{"formula": "Ga single atom on defective free-standing 1H-WSe2 monolayer with a four-atom vacancy (1 W + 3 neighbouring Se) cut from the upper side", "case": "at the saddle point for penetration through the sheet", "xc": "r²SCAN+rVV10", "height above the sheet's mid-plane [Å]": 1.70, "Bader charge of Ga [e]": 0.31, "Hirshfeld moment of Ga [μB]": 0.25, "net spin moment [μB]": 1, "shortest Ga-Se distance [Å]": 2.70, "shortest Ga-W distance [Å]": 2.77}
{"formula": "Ag adatom on free-standing 1H-WSe2 monolayer with a W monovacancy", "case": "at the site with the largest binding energy", "xc": "r²SCAN+rVV10", "height above the sheet's mid-plane [Å]": 0.00, "Bader charge of Ag [e]": 0.35, "Hirshfeld moment of Ag [μB]": 0.25, "net spin moment [μB]": 3, "shortest Ag-Se distance [Å]": 2.58, "shortest Ag-W distance [Å]": 3.06}